Simulation summary

* VTiSi₄ in Amm2, vanadium-site manganese (Mn_V), 1 in every 6 substituted: DFT (PBE) unit cell dimension a 3.574 Å, unit-cell parameter b 3.484 Å, c lattice constant 13.18 Å, mean dopant-site bond length (CN = 10) 2.575 Å, ΔV/V (per-atom volumes) -0.349 %
* Sn₈AuPd, (010) slab, around 12 Å in thickness, indices relative to the ordered structure's axes: DFT (PBEsol) unit cell dimension a 6.433 Å, unit-cell parameter b 6.501 Å, mean NN distance 2.770 Å, thickness t measured between outermost atomic centres 8.577 Å
* PbF2 in P41212, (001) surface, 6.0 Å film: r2SCAN+D3(BJ) (remark: doubtful: it includes the strain energy of another functional's geometry) surface energy γ 0.50 J/m^2
* ordered Cd₀.₅Zn₀.₅S₀.₅Se₀.₅ in Pmm2, cadmium-site aluminum (Al_Cd), 1 in every 8 substituted: PET-OMat-S (machine-learned potential) substitution energy -0.26 eV
* PtSnS₄, 2D slab: HSEsol electron affinity χ 4.64 eV
* ZnAgMg₂ in Fm3̄m: DFT (PBE) unit cell dimension a 6.640 Å
* BiSbSeTe₂ in R3m, 2D slab, N = 2 layers: r2SCAN+rVV10 (remark: doubtful) electron affinity χ 5.07 eV
* NiFe₅ in Cmmm: DFT (PBE) E_f 0.01 eV per atom
* TiTaAl6 in Cmmm, neutral Ti vacancy, 32-atom cell, from the pure elements: rev-vdW-DF2 (remark: doubtful: it includes the strain energy of another functional's geometry) energy of formation 2.14 eV
* cobalt disilicide, (110) slab, thickness ~10 Å, W replacing the outermost Co atoms: DFT (PBEsol) DOS near EF (about ±0.2 eV) 0.495 states/eV per atom
* HfZrNb2O8 in Pmm2, neutral Nb vacancy, 24-atom cell: DFT (PBEsol) DOS near EF (about ±0.4 eV) 0.225 states/eV per atom
* alpha-tantalum hemicarbide in P3̄m1, carbon-site nitrogen (N_C), 1 in every 9 substituted: DFT (PBEsol) unit cell dimension a 3.095 Å, c lattice constant 4.915 Å, mean dopant-site bond length (CN = 6) 2.176 Å, ΔV/V (per-atom volumes) -0.258 %